First-principles data

Task: estimate the r2SCAN+U result for F6In2Mn [P-1].
Answer: electron mass (at 13° from c) 0.52 m_e, electron mass (at 26° from the normal to the ac plane) 1.2 m_e and electron mass (at 31° from the normal to the bc plane) 2.1 m_e

Task: estimate the DFT-r2SCAN result for Ca2O7SrTi2 [P4_2/mnm].
Answer: electron mass (in the ab plane) 0.49 m_e and electron mass (along c) 15 m_e

Task: estimate the r2SCAN+rVV10 result for Mg2Sb2Sr [P-3m1].
Answer: electron mass (in the ab plane) 0.24 m_e and electron mass (along c) 1.5 m_e

Task: estimate the DFT-r2SCAN result for O8SrTe3 [C2/c].
Answer: electron mass (at 10° from the normal to the bc plane) 0.35 m_e, electron mass (at 10° from c) 0.88 m_e and electron mass (along b) 1.1 m_e

Q: What does DFT-r2SCAN give for CdCsF6In [Imma]?
A: The electron mass (along b) is 0.53 m_e, the electron mass (along a) is 0.53 m_e and the electron mass (along c) is 0.54 m_e.

Q: What does r2SCAN+rVV10 give for Cs2CeSe2I2 [I4/mmm]?
A: The electron mass (in the ab plane) is 31 m_e.

Q: What does DFT-r2SCAN give for CuF4Li [C2/m]?
A: The electron mass (along b) is 0.75 m_e, the electron mass (at 20° from [101]) is 1.9 m_e and the electron mass (at 18° from [10−1]) is 48 m_e.

Task: estimate the DFT-r2SCAN result for LiCuF6 [C2/c].
Answer: electron mass (at 3° from [10−1]) 0.77 m_e, electron mass (at 7° from [101]) 2.0 m_e and electron mass (along b) 11 m_e

Q: What does DFT-r2SCAN give for F7Hg3K [C2/m]?
A: The electron mass (along b) is 0.39 m_e, the electron mass (at 9° from [10−1]) is 0.46 m_e and the electron mass (at 4° from [101]) is 0.48 m_e.

Task: estimate the DFT-r2SCAN result for Ba3NpTi2O9 [P-3m1].
Answer: electron mass (in the ab plane) 1.2 m_e and electron mass (along c) 1.5 m_e

Task: estimate the r2SCAN+rVV10 result for C9H6O4 [P2_1/c].
Answer: electron mass (at 13° from a) 5.4 m_e, electron mass (along b) 7.8 m_e and electron mass (at 13° from the normal to the ab plane) 19 m_e

Task: estimate the r2SCAN+rVV10 result for C12H10ClF3O3 [P-1].
Answer: electron mass (at 3° from b) 9.3 m_e